{"compound": "gas-phase reaction [Y(SiH3)3]2 → 2 Y(SiH3)3", "method": "a collision-limit estimate on PBE0-D3(BJ)", "remark": "not checked against measurements", "log10(k∞,max/s⁻¹) at 200 °C": -17.6, "log10(k∞,max/s⁻¹) at 300 °C": -10.6, "log10(k∞,max/s⁻¹) at 400 °C": -5.7}
{"compound": "amorphous SiOCN with 11% H (modelled as Si40O40N18C10H14)", "system": "reaction Si-C + H2 → Si-H + H-C of one molecule with one Si-C bond, at one 1.93 Å bond picked as typical, with the attacked Si bonded to 1 O, 1 N and 2 C, and the leaving C to 4 Si at angles of 102°, 107° and 113° to the bond", "method": "r2SCAN+rVV10", "remark": "the glass is a bond-switching model; other bonds change too", "zero-point energy (ZPE) contribution to the transition state energy, referenced to the isolated molecule and the empty glass [eV]": 0.16}
{"compound": "gaseous GaH(OMe)⁻", "system": "singlet, anion of: hydrido(methoxo)gallium", "method": "ωB97X-D3(BJ)", "ZPE [eV]": 1.229, "lowest harmonic frequency [cm⁻¹]": 105, "largest harmonic wavenumber [cm⁻¹]": 2987}
{"compound": "fcc Cu(100) slab with one Cl adsorbate atom per surface supercell", "system": "102 Å² surface supercell", "method": "LAK + Boltzmann transport", "remark": "the same calculation in r2SCAN missed its lab check", "diffuse scattering fraction 1 - p (0 for specular scattering)": 0.185, "excess resistivity × film thickness per surface, thick-film limit [μΩ cm nm]": 2.12, "σ_diff per defect [Å²]": 18.2, "resistivity-thickness product increment from surface defects, per unit areal density (1 nm⁻²), referenced to the clean surface [μΩ cm nm]": 2.08}
{"compound": "regular O atom near the interface of amorphous Al2O3 on ZnO(11-20)", "system": "0.5 Å into the amorphous Al2O3 from interface 1, total charge +1, reaction: O-H → H on another O, sought towards the channel's middle", "method": "HISS + transition-state theory with a kT/h prefactor", "remark": "one path at one site in one model; not checked against measurements", "log10 kf (kf in s⁻¹, ZPE-corrected) at 125 °C": 9.0, "log10 kf (kf in s⁻¹, ZPE-corrected) at 400 °C": 10.8}
{"compound": "H/Ge(001)-(2×1)", "system": "reaction SiHSiH3(g) + H* → SiH2(SiH3)* (insertion in a surface bond) at a surface Ge atom, 2.56 nm² supercell", "method": "r2SCAN+rVV10", "Si–Ge distance for the bond formed in the reaction, in the product [angstrom]": 2.38, "Si–H distance for the bond formed in the reaction, in the product [angstrom]": 1.49}
{"compound": "one Zr atom on a perfect, vacancy-free 1H-MoS2 ML sheet (freestanding)", "system": "at the relaxed adatom position", "method": "r2SCAN+rVV10", "remark": "this method missed its lab check", "out-of-plane distance from the centre plane of the sheet [angstrom]": 2.72}
{"compound": "orthorhombic iridium monosilicide (IrSi)", "space_group": "No. 62", "system": "freestanding [001]-oriented nanowire, 0.59 nm in diameter,, 12-atom Ir6Si6 repeat unit, axial transport at 300 K", "method": "DFT (r2SCAN)", "remark": "not checked against measurements; partly reconstructed from the ideal cut; magnetic here, unlike the bulk, perhaps spuriously; its moments gain little, and may vanish with more k-points", "G_ball [G₀]": 2.21, "ballistic conductance per unit area [×10¹⁵ S/m²]": 0.632, "Sharvin conductance per unit area relative to the bulk value": 1.99, "conductivity relative to bulk at the same constant relaxation time": 3.08, "majority-spin fraction of the ballistic conductance [%]": 55}